Simulation summary

With PBE, we obtain for monoclinic RuNiGe2 (P21, monoclinic) (+1% (010) biaxial strain) a first-shell Ru bond distance (max.) of 3.040 Å and a perpendicular strain ε⊥ along the (010) normal of -1.060 %.